DFT results

At the r²SCAN+rVV10 level, NpAgCsS₃ (Cmcm) shows a site-projected magnetic moment of Np of 2.99 μ_B.
At the DFT (r2SCAN) level, Ru2AlSb (Fm-3m) shows a number of electrons in occupied 5p states per Sb atom of 2.9 and a barycentre of the filled part of the Sb 5p band referenced to the Fermi energy of -5.97 eV.